Simulation summary

hafnium–thallium neutral-atom pair in isolation, lowest-energy state found, zero impact parameter, as a function of c.m. collision energy
functional: scalar-relativistic CCSD(T)
remark: not checked against measurements
r_min at 300 eV: 1.018 angstrom

adsorbed SiH2CH3 on the silicon-terminated (110) surface of Mo3Si already bearing 3.7 N(CH3)2 per square nanometer, 1.35 nm² surface supercell
functional: rev-vdW-DF2
remark: the layer rearranges into a higher form than its reference, and a lower one may exist; the search may have missed a lower arrangement of the layer
q_Bader(ads): -0.31 e
work function change upon adsorption, ΔΦ: 0.17 eV
highest unscaled harmonic adsorbate frequency ω_max: 3033 1/cm

hexagonal hafnium diboride (P6/mmm), one C atom captured by the B monovacancy
functional: RPBE on rescaled r²SCAN geometries
remark: not checked against measurements
base-10 logarithm of the number of vacancies per host atom needed to bind half of the carbon atoms at 100 °C: -78.1
base-10 logarithm of the number of vacancies per host atom needed to bind half of the carbon atoms at 400 °C: -43.4
base-10 logarithm of the number of vacancies per host atom needed to bind half of the carbon atoms at 800 °C: -27.3

bilayer with HfSe2 below and HfSSe above, AbC AcB stacking, HfSSe layered Se-Hf-S from the bottom, bottom-up stacking notation, uppercase anions, strained into a commensurate 1×1 cell
functional: HSE06 on r²SCAN+rVV10 geometries
remark: not checked against measurements
vacuum-aligned VBM at Γ (upper-side vacuum): -5.893 eV
contribution of layer 1 from the bottom to the valence band maximum: 99 %
contribution of layer 2 from the bottom to the valence band maximum: 1 %
CBM energy at the M point referenced to the top-surface vacuum level: -4.758 eV
CBM weight on layer 1 from the bottom: 6 %
CBM weight on layer 2 from the bottom: 94 %

gas-phase ligand-exchange reaction Ti(CH3)3Br + Al(CH3)3 → Ti(CH3)4 + Al(CH3)2Br
functional: PBE0-D3(BJ)//ωB97X-D3(BJ)
remark: not checked against measurements
Δ_rH(298 K): 31.4 kJ/mol

bixbyite yttrium oxide, point defect Zn(Y), Y site in a shell of 6 O, mean radius 2.28 Å, charge states 0 and -1 with net moments of 1 μB and 0 μB respectively
functional: HISS
remark: the same atoms are lower as another defect; the host also self-traps holes; such barriers missed their lab check, and real ones can be far lower
Marcus barrier for hole capture in charge state -1: 0.02 eV

SiC (F-43m), Al on Si's site at the perfect screw dislocation, Burgers vector 1/2⟨110⟩, line along ⟨110⟩, core structure: glide set, reconstructed with a double period, one defect per 12.3 Å of line
functional: r2SCAN
nearest-neighbor distance of Al in bulk, q = -1: 1.97 angstrom
q_Löwdin(Al), bulk, defect charge -1: 0.82 e

a-InGaZnO (In:Ga:Zn = 2:1:2), In atom (bonded to 5 O; 2.96 Å from the defect) at interstitial H (charge -1; as H on metal; nearest metals Zn at 1.7 Å, Zn at 1.8 Å, In at 3.0 Å, Ga at 3.0 Å and In at 3.2 Å)
functional: LAK on r²SCAN geometries
remark: such values missed their lab check, which had only other elements; a learned potential made the glass; usually not the lowest form at this charge; the sign means little, as η is near 1
¹¹⁵In C_Q: 192 MHz

[Ru(C3H2O4)(OH)(H2O)4]⁻ anion in water, octahedral, singlet, ligand bound by 1 carboxyl O; ligand, in any protonation state: malonate
functional: B3LYP-D4/C-PCM with no outer waters
highest harmonic vibrational frequency: 3807 1/cm

monoclinic hafnium oxide, (In(Hf)–H(i)) defect complex, spin-polarized, total moment 1 μB at charge state +1 and 0 μB at charge state 0
functional: HISS
remark: the host also self-traps holes; from an extrapolated curve; such barriers missed their lab check, and real ones can be far lower
classical hole capture barrier at charge 0 from the configuration coordinate diagram: 0.06 eV
Marcus barrier for hole capture in charge state 0: 0.07 eV

quartz-type germanium dioxide, (Y(Ge)–Va(O)) defect complex, charge 0, spin 1/2, about C1 symmetry, nucleus: O with 2 Ge at 1.72 to 1.76 Å, 5.28 Å from the atom with the most spin
functional: HSE06
remark: this charge is never the stable one
Fermi contact hyperfine coupling a_iso of ¹⁷O: -2.56 MHz
uniaxial hyperfine constant b of the oxygen-17 nucleus (A∥ = a + 2b): -0.94 MHz
eQV_zz/h at the ¹⁷O nucleus: -7.82 MHz
EFG asymmetry (V_xx − V_yy)/V_zz: 0.50
N↑ − N↓ in the atom's Voronoi cell: 0.005 electrons
p-orbital spin population in the atom's PAW sphere: 0.004 electrons

amorphous In-Ga oxide (In:Ga = 1:5), O atom (bonded to 2 Ga; to 3 Ga without the defect; 3.54 Å from the defect) at an O vacancy holding one H (charge -1; as H on metal; the missing O was bonded to 3 Ga; nearest metals Ga at 1.8 Å, Ga at 1.8 Å, Ga at 2.6 Å, Ga at 3.4 Å and Ga at 3.5 Å)
functional: r2SCAN
remark: such values missed their lab check; a learned potential made the glass; metals trap two of the electrons, and in HSE06 such forms are almost never as stable as charge +1; includes a lasting rearrangement of the glass; the sign means little, as η is near 1
¹⁷O NMR quadrupolar coupling parameter C_Q: 5.27 MHz
electric-field-gradient (EFG) asymmetry η: 0.99

α-quartz silica (P3221), (P(Si)–P(Si)) defect complex, spin-polarized, total moment 1 μB at charge state +1 and 0 μB at charge state 0
functional: DD-r²SCAN
remark: one charge is never the lowest (negative U)
E(+/0) - E_VBM: 5.47 eV
E_CBM - E(+/0): 5.11 eV

LaCl3(10-10), ligand transfer Cl* + HCOOH → HCOO* + HCl, which hands HCOO to a top La atom (originally bonded to 8 Cl), surface unit cell of 1.96 nm²
functional: RPBE//r²SCAN+rVV10
remark: not checked against measurements
E_ads of the reactant prior to reaction (more negative = stronger binding): -0.48 eV
reaction energy from the separated reactants to the separated products: -0.16 eV
reaction energy with products still adsorbed, relative to the separated reactants: -0.13 eV
desorption energy (E_des) of the gas-phase product: -0.04 eV

cubic gallium arsenide (F-43m), B_Ga at the As core of the 30° Shockley partial dislocation, Burgers vector 1/6⟨112⟩, line along ⟨110⟩, glide plane (111), core structure: glide set, with its core atoms paired along the line, one defect per 16.0 Å of line
functional: HSE06 on r²SCAN geometries
remark: not checked against measurements
lowest-formation-energy charge state in the dislocation core, E_F at midgap: 0.00 e
most stable charge state in the bulk with the Fermi level at mid-gap: 0.00 e

Ti-doped monoclinic Hf0.75Zr0.25O2 (P21/c) with 3.12% of cation sites substituted, unstressed, disorder represented by a single Hf23Zr8TiO64 quasirandom cell
functional: r²SCAN+rVV10
remark: not checked against measurements
average high-frequency dielectric constant ε_∞: 4.73

monoclinic zirconia, point defect N(i), net spin moment: 1 μB for charge +4, 0 μB for charge +3, metastable defect configuration for charge +3
functional: r2SCAN
remark: one charge is never the lowest (negative U); such values missed their lab check
effective phonon energy ħΩ in charge state +4, along the +4/+3 configuration coordinate: 47 meV
relaxation energy in charge state +3, from the equilibrium geometry of charge state +4: 1.74 eV
mean number of phonons emitted (Huang–Rhys factor) on relaxing in charge state +3 from the charge +4 geometry: 31
effective phonon energy ħΩ in charge state +3, along the +4/+3 configuration coordinate: 53 meV
photoluminescence linewidth at 0 K for recombination of a conduction-band electron with the defect in charge state +4: 0.73 eV

germanium, (P(Ge)–Sb(Ge)) defect complex, spin-polarized, total moment 1 μB at charge state +1 and 0 μB at charge state 0
functional: HSE06
remark: one charge is never the lowest (negative U); it has rearranged away from the named sites; the pair isn't bound at some charges; one vibration describes it poorly; from an extrapolated curve; such barriers missed their lab check, and real ones can be far lower
classical thermal barrier for electron capture from the 1D configuration-coordinate model, starting charge state +1: 0.00 eV
Marcus-theory energy barrier to electron capture, initial charge +1: 0.01 eV
Marcus barrier for hole capture in charge state 0: 0.04 eV

W-site vacancy on the Si-terminated (101) surface of C11b WSi2, without reconstruction, thermodynamically most stable termination
functional: r2SCAN
remark: not checked against measurements; its lowest form is Si vacancy plus Si on W's site; a lower path may exist; a lower form of the defect may exist; may depend on the cell's size; may not be converged with the cell's size; uses lower magnetic states in which it wasn't relaxed; this ideal face wouldn't be stable in equilibrium
Vineyard frequency prefactor, [010] crossing hop: 610 THz
magnitude of the imaginary mode frequency at the saddle point for the hop across [010]: 2.5 THz

Si-terminated C49-TiSi2(021) surface with one Si atom 0.3 Å below it replaced by Ge, axis setting a < c < b
functional: rev-vdW-DF2
remark: this method missed its lab check on pure metals; the real surface would probably be partly covered by its own adatoms
Ge_Si defect formation energy with chemical potentials from solid Ge and solid Si: -0.33 eV
E_seg (vs. equivalent site 5.1 Å deep, negative when this site is preferred): -0.62 eV

monoclinic gallium oxide, point defect Na(Ga), Ga site in a shell of 6 O, mean radius 2.00 Å, charge states +1 and 0 with net moments of 1 μB and 0 μB respectively
functional: HISS
remark: such values missed their lab check
vertical emission energy for recombination of a conduction band electron with the defect in charge state +1: 2.33 eV
vertical photoionization energy for electron emission from charge state 0: 5.20 eV

reaction Al(CH3)(Cp)* → Al(CH3)* + (Cp)* on Al/Rh-terminated RhAl(110)
functional: harmonic transition-state theory on rev-vdW-DF2
remark: this method missed its lab check on barriers; an adsorbate's ring lies on the surface, and has nearly left its metal
log10 of the forward rate coefficient in s⁻¹ at 200 °C: 10.5
log10 of the forward rate coefficient in s⁻¹ at 300 °C: 11.0
log10 of the forward rate coefficient in s⁻¹ at 400 °C: 11.4

a-InGaZnO (In:Ga:Zn = 2:1:3), O atom (neighbours Zn at 1.90 Å (which has 4 O), Zn at 1.92 Å (5 O), In at 2.17 Å (6 O), Zn at 2.50 Å (5 O)), pristine, quenched model 1, 1 eV broadening, energies calibrated against the measured ZnO peak
functional: LAK with a full core hole on r²SCAN geometries
remark: such values missed their lab check; a learned potential made the glass
X-ray absorption onset E_onset at the O K edge (0.25 Mb criterion): 531.29 eV
centroid energy of the O K-edge absorption spectrum between 528 and 548 eV: 538.73 eV
1st peak energy in O K-XANES (of 3 peaks): 534.6 eV
O K-edge NEXAFS peak energy (2nd peak out of 3): 538.7 eV
photon energy at the 3rd of 3 O K-edge absorption maxima: 545.3 eV

the reaction MoI4* + SiH3* → MoI3* + SiH3I* on Si-terminated Mo5Si3(110)
functional: rev-vdW-DF2
remark: this method puts whole depositions too far uphill
reaction energy at infinite separation of the adsorbed species: -1.14 eV